DFT results

Within vdW-DF2, ScPt2Co [#123] is found to have a magnetic moment per atom of 0.39 μB per atom.
Within rVV10, Mg6RuS6O2 [#139] is found to have a magnetic moment per atom of 0.13 μB per atom.
Mg3MnO4 [#47] (+0.8% biaxial strain parallel to (010)) was studied in r2SCAN meta-GGA, where its magnetic moment per atom equals 0.00 μB per atom.
VTe [Cmcm] (-2% biaxial strain in the (001) plane) was studied in DFT (PBEsol), where its magnetic moment per atom equals 0.00 μB per atom.
Within TASK, CoNi2Pd [#123] (keeping the CoPt2Pd lattice) is found to have a magnetic moment per atom of 0.98 μB per atom.
GdAgOS [#129] (keeping the GdAgOSe lattice) was studied in r2SCAN meta-GGA, where its magnetic moment per atom equals 1.75 μB per atom.
Mn2GeAl [#123] was studied in DFT (PBEsol), where its magnetic moment per atom equals 0.63 μB per atom.
SrCaFeGeO6 [#216] (keeping the SrCaFeSnO6 lattice) was studied in LDA (VWN), where its magnetic moment per atom equals 0.40 μB per atom.
Within r2SCAN meta-GGA, CoPd2 [#63] (udud magnetic order) is found to have a magnetic moment per atom of 0.00 μB per atom.
Within r2SCAN meta-GGA, KSmS2 [#166] is found to have a magnetic moment per atom of 1.25 μB per atom.
Fe3Sn4 [C2/m] (at 3 GPa) was studied in DFT (PBEsol), where its magnetic moment per atom equals 0.00 μB per atom.
Within r2SCAN meta-GGA, Ca4NiCo3 [#25] is found to have a magnetic moment per atom of 0.49 μB per atom.
Within optB88-vdW, C12H20CoN2O12 [C2/m] is found to have a magnetic moment per atom of 0.06 μB per atom.
Within DFT (PBEsol), Ni7Sb [#225] is found to have a magnetic moment per atom of 0.21 μB per atom.
C10H22MnN4O16P4 [#2] was studied in rVV10, where its magnetic moment per atom equals 0.09 μB per atom.
MnRhCoAl [#216] was studied in DFT-LDA, where its magnetic moment per atom equals 1.00 μB per atom.